Calculated properties

| compound | symmetry | system | functional | remark | magnetic moment per atom [μB/atom] |
|---|---|---|---|---|---|
| rhombohedral Zn2V3MnO8 (zinc vanadium manganese oxide) | No. 166 | -1.5% isotropic strain within the (0001) plane | BEEF-vdW | - | 0.71 |
| trigonal Mn2Ga2Se5 (manganese gallium selenide) | No. 164 | - | rVV10 | not the ground state | 1.04 |
| triclinic CuTiO3 (copper titanium oxide) | No. 2 | - | GGA-PBEsol | - | 0.00 |
| cubic VHg intermetallic | No. 221 | - | LDA+SOC | not the ground state | 0.46 |
| orthorhombic MnFe2Zn3 intermetallic | No. 65 | - | GGA-PBEsol | - | 1.19 |
| rhombohedral GaCoF6 (gallium cobalt fluoride) | No. 148 | at 5 GPa | GGA-PBEsol | - | 0.50 |
| trigonal Sn3V2S6Se4 | No. 156 | - | HSE06+D3(BJ) | - | 0.14 |
| orthorhombic NiAg intermetallic | No. 51 | ferromagnetic (010) planes stacked antiferromagnetically | GGA-PBEsol | doubtful | 0.16 |